{"formula": "Nb₃Te", "sg": "Pm3̄n, No. 223", "xc": "SevenNet-l3i5 (machine-learned potential)", "volume per atom [Å³ per atom]": 18.6}
{"formula": "ZnTl2SnP4", "sg": "I-42m", "xc": "SOGGA11", "volume per atom [Å³ per atom]": 25.3}